Task: estimate the BLYP result for FeRh6Pt (space group No. 123).
Answer: electronic DOS in a window of about ±0.4 eV centered on the Fermi energy 1.297 states/eV per atom and maximum spin magnetic moment on a single atom 2.692 μ_B

Task: estimate the GGA-PBEsol result for NbAu2 (space group No. 191).
Answer: electronic DOS in a window of about ±0.4 eV centered on the Fermi energy 0.357 states/eV per atom

Task: estimate the optB88-vdW result for a neutral Cu-site vacancy (VCu) (next to 1 Au and 11 Cu) in AuCu4 (space group No. 71) (35-atom host supercell).
Answer: electronic DOS in a window of about ±0.4 eV centered on the Fermi energy 0.296 states/eV per atom

Task: estimate the GGA-PBEsol result for Zr3MoC2N2 (space group No. 1).
Answer: electronic DOS in a window of about ±0.4 eV centered on the Fermi energy 0.374 states/eV per atom